Simulation summary

PbPaCl6 (space group P-31c) by r²SCAN+rVV10 => mean electron mass 5.00 electron masses
K2CrS3 (space group C2/c) by r²SCAN+rVV10 => mean electron mass 2.20 electron masses
NiRuF6 (space group R-3) by r²SCAN+U => mean electron mass 18.00 electron masses
C20H34N6NiO4 (space group P-1) by r²SCAN+rVV10 => mean electron mass 20.00 electron masses
ordered Hg0.25Cd0.75Te (space group P-43m) by r²SCAN+rVV10 => mean electron mass 0.07 electron masses
KIrTeO6 (space group Imma) by r²SCAN => mean electron mass 1.20 electron masses
Hg4SiS6 (space group Cc) by r²SCAN => mean electron mass 0.15 electron masses
C6H6BClO2 (space group P21/c) by r²SCAN+rVV10 => mean electron mass 3.70 electron masses